| Crystal | Case | Functional | Remark | Result |
|---|---|---|---|---|
| O in an interstitial site at the interface between TiSi(001) and the Si(111) substrate | impurity sheet density 1.95×10¹⁴ cm⁻² | r2SCAN meta-GGA | the contact is strongly strained; an idealized interface; this method failed its lab check | energy of segregation from the silicon interior to the interface -0.09 eV; interfacial segregation energy relative to bulk TiSi -0.67 eV; ΔE for impurity transfer (bulk Si → bulk TiSi) 0.59 eV |
| GaAs/Ge(110) heterojunction with Si replacing an interfacial Ge atom | impurity sheet density 1.46×10¹⁴ cm⁻² | HSE06 hybrid DFT | - | E(Ge site, interior of Ge) − E(main interface site) 0.04 eV; solute energy relative to the main interface site (Ge site, second atomic layer on the Ge side) 0.03 eV; energy change on moving the impurity from the main interface site to a substitutional site in the first germanium atomic layer 0.00 eV |
| MgCu2-type YPt2(111) grown on monoclinic ZnV2O6(10-1) | - | r2SCAN+rVV10 | - | shortest interatomic distance across the interface 2.12 angstrom; interfacial dipole -1.75 eV |
| 1L-SnSe2/1L-InSe | - | r2SCAN+rVV10 with HSE06 band edges | this method failed a lab check: barrier for holes | valence band offset Ev(InSe) − Ev(SnSe2) 0.016 eV |
| Pnma Sr2Sn(100) on Fm-3m Li3Sb(100) | - | r2SCAN+rVV10 with HSE06 band edges | - | valence band offset Ev(Sr2Sn) − Ev(Li3Sb) 0.20 eV; conduction band offset Ec(Sr2Sn) − Ec(Li3Sb) -0.31 eV |
| D019 Ti3Al(0001) grown on matlockite-type PbBrF(001) | - | r2SCAN+rVV10 | - | shortest interatomic distance across the interface 2.58 angstrom; interfacial dipole -0.63 eV |
| tetragonal BaWO4(001) grown on hexagonal K3As(10-11) | - | r2SCAN+rVV10 | - | work of separation 0.41 J m⁻²; shortest interatomic distance across the interface 2.58 angstrom; interfacial dipole 0.78 eV |
| Pb(111)/Pd2Si(0001) interface | - | r2SCAN+rVV10 | - | work of separation 1.76 J m⁻²; work of adhesion (lesser of the work of separation and twice the metal surface energy) 0.93 J m⁻²; Young's contact angle 0 °; equilibrium interfacial distance d0 2.05 angstrom |